We ran r2SCAN+rVV10 on polar orthorhombic (Pca21) Hf0.5Zr0.5O2 with Ca on 6.25% of the cation sites and compensating vacancies on 3.12% of the O sites (uniform switching with polar-spacer interchange, (001) film, ε_biax = 0%, one quasirandom Hf15Zr15Ca2O62 cell) (remark: this method missed its lab check; real films switch at far lower fields) and found that its intrinsic coercive field for forward switching, from the steepest slope of the energy path is 8.1 MV/cm and its intrinsic coercive field from max. dE/dP along the path, backward switching is 4.2 MV/cm.

When polar orthorhombic (Pca21) HfO2 with La on 6.25% of the cation sites and compensating vacancies on 1.56% of the O sites (uniform switching with polar-spacer interchange, (111) film, ε_biax = -1%, one quasirandom Hf30La2O63 cell) is calculated with r2SCAN meta-GGA (remark: the same calculation in r2SCAN+rVV10 missed its lab check; real films switch at far lower fields), the intrinsic coercive field for forward switching, from the steepest slope of the energy path is 11.0 MV/cm and the intrinsic coercive field from max. dE/dP along the path, backward switching is 9.2 MV/cm.

We ran GGA-PBEsol on polar orthorhombic (Pca21) Hf0.5Zr0.5O2 with Er on 6.25% of the cation sites and compensating vacancies on 1.56% of the O sites ((111) layer under equibiaxial strain of 0%, one Hf15Zr15Er2O63 special quasi-random cell, domain-wall-free switching through Pbcm with oxygen displaced across the cation layers) (remark: the same calculation in r2SCAN+rVV10 missed its lab check; real films switch at far lower fields) and found that its intrinsic coercive field for forward switching, from the steepest slope of the energy path is 18.2 MV/cm and its intrinsic coercive field from max. dE/dP along the path, backward switching is 17.0 MV/cm.

We ran GGA-PBEsol on wurtzite Zn0.67Mg0.33O with gallium substituted on 8.33% of cation sites and a compensating cation-vacancy concentration of 4.17% of cation sites (stress-free, one Zn26Mg16Ga4O48 SQS, homogeneous ferroelectric reversal along the path through the layered-hexagonal nonpolar reference) (remark: the same calculation in r2SCAN+rVV10 missed its lab check; real films switch at far lower fields) and found that its intrinsic coercive field for forward switching, from the steepest slope of the energy path is 6.6 MV/cm and its intrinsic coercive field from max. dE/dP along the path, backward switching is 5.5 MV/cm.

We ran DFT-LDA on polar orthorhombic (Pca21) HfO2 with Sc on 3.12% of the cation sites and P on 3.12% of the cation sites (all stresses relaxed to zero, one SQS model Hf30ScPO64, homogeneous (not domain-wall) switching with polar and spacer layers swapped) (remark: the same calculation in r2SCAN+rVV10 missed its lab check; another path to the same state is lower; real films switch at far lower fields) and found that its intrinsic coercive field for forward switching, from the steepest slope of the energy path is 18.2 MV/cm and its intrinsic coercive field from max. dE/dP along the path, backward switching is 17.3 MV/cm.

We ran r2SCAN+rVV10 on wurtzite ZnO with Li on 8.33% of the cation sites and Sc on 8.33% of the cation sites (stress-free, one quasi-random Zn40Li4Sc4O48 cell, uniform polarization reversal through the layered hexagonal structure) (remark: this method missed its lab check; real films switch at far lower fields) and found that its intrinsic coercive field for forward switching, from the steepest slope of the energy path is 9.2 MV/cm and its intrinsic coercive field from max. dE/dP along the path, backward switching is 8.3 MV/cm.

We ran r2SCAN meta-GGA on polar orthorhombic (Pca21) Hf0.5Zr0.5O2 with Y on 6.25% of the cation sites and Ta on 6.25% of the cation sites ((001) layer under equibiaxial strain of -2%, one Hf14Zr14Y2Ta2O64 special quasi-random cell, domain-wall-free polarization reversal through the tetragonal phase) (remark: the same calculation in r2SCAN+rVV10 missed its lab check; real films switch at far lower fields) and found that its intrinsic coercive field for forward switching, from the steepest slope of the energy path is 13.6 MV/cm and its intrinsic coercive field from max. dE/dP along the path, backward switching is 13.3 MV/cm.

When polar orthorhombic (Pca21) ZrO2 ((011) film at -1% biaxial strain, uniform polarization reversal through the tetragonal structure) is calculated with r2SCAN+rVV10 (remark: this method missed its lab check; real films switch at far lower fields), the intrinsic coercive field for forward switching, from the steepest slope of the energy path is 10.8 MV/cm and the intrinsic coercive field from max. dE/dP along the path, backward switching is 10.7 MV/cm.

When polar orthorhombic (Pca21) Hf0.5Zr0.5O2 with N on 3.12% of the anion sites and compensating vacancies on 1.56% of the O sites ((111) layer under equibiaxial strain of +2%, one Hf16Zr16O61N2 special quasi-random cell, domain-wall-free polarization reversal through the tetragonal phase) is calculated with r2SCAN+rVV10 (remark: this method missed its lab check; real films switch at far lower fields), the intrinsic coercive field for forward switching, from the steepest slope of the energy path is 9.8 MV/cm and the intrinsic coercive field from max. dE/dP along the path, backward switching is 6.8 MV/cm.

When Mg/Si co-substituted wurtzite GaN with cation-site fractions of 8.33% Mg and 8.33% Si ((0001) film, 0% biaxial strain, Ga40Mg4Si4N48 SQS cell, homogeneous polarization switching via the h-BN-like structure) is calculated with GGA-PBEsol (remark: the same calculation in r2SCAN+rVV10 missed its lab check; real films switch at far lower fields), the intrinsic coercive field for forward switching, from the steepest slope of the energy path is 42.1 MV/cm and the intrinsic coercive field from max. dE/dP along the path, backward switching is 40.5 MV/cm.

When o-HfO2 (Pca2₁, polar) with 3.12% of O sites vacant and uncompensated ((111) film, in-plane strain 0% (biaxial), Hf32O62 cell, uniform P → −P path via the tetragonal structure) is calculated with r2SCAN+rVV10 (remark: this method missed its lab check; real films switch at far lower fields), the intrinsic coercive field for forward switching, from the steepest slope of the energy path is 19.4 MV/cm and the intrinsic coercive field from max. dE/dP along the path, backward switching is 20.0 MV/cm.

We ran GGA-PBEsol on polar orthorhombic (Pca21) HfO2 with La on 6.25% of the cation sites and Ta on 6.25% of the cation sites ((001) layer under equibiaxial strain of -2%, one Hf28La2Ta2O64 special quasi-random cell, domain-wall-free polarization reversal through the tetragonal phase) (remark: the same calculation in r2SCAN+rVV10 missed its lab check; real films switch at far lower fields) and found that its intrinsic coercive field for forward switching, from the steepest slope of the energy path is 14.9 MV/cm and its intrinsic coercive field from max. dE/dP along the path, backward switching is 14.8 MV/cm.